Computed values

Task: estimate the HISS result for V_O near the interface of orthorhombic HfO2 with its (100) face on amorphous Al2O3 (a-Al2O3 side, 4.2 Å from interface 1, site with 3 Al nearest neighbors) (remark: one site in one model; a metastable level in HSE06; not converged with the cell's size; a lower structure may be missing; the same calculation in HSE06 missed its lab check).
Answer: Et − EV (+2/+1, o-HfO2) 4.48 eV

Q: What does r2SCAN give for interstitial O near the interface of orthorhombic HfO2(100) on amorphous SiO2 (1.2 Å into the amorphous SiO2 from interface 1, bonded to 2 O at charge +2, bonded to 1 Hf + 1 Si at charge -2) (remark: one site in one model; one charge is only metastable; includes a wider rearrangement of the stack; the defect moves or rebonds away from this site; its depth differs with its charge; the same calculation in HSE06 missed its lab check)?
A: The Et − EV (+2/+1, o-HfO2) is -0.23 eV.